Compound & Space group & Case & Method & Remark & Result \\
\hline
BC2N & P2221 & - & PBEsol & without LO-TO splitting & ω$_{max}$(Γ) 1241 cm⁻¹ \\
TiCl$_3$ & P-31m & in the unit cell of ZrCl$_3$ & PBE+D3(BJ) & - & electronic density of states at the Fermi level N(E$_F$) 0.654 states/eV per atom; spin polarization P close to the Fermi level 100 %; highest spin magnetic moment among all atomic sites 0.846 Bohr magnetons \\